Computed values

AM05 predicts that CuLuSb2 (#129) (remark: doubtful: it includes the strain energy of another functional's geometry) has a formation enthalpy of -0.50 eV atom⁻¹.
GGA-PBEsol gives ordered Y2S0.5Te2.5 (#12) a volume of 31.1 A^3/atom.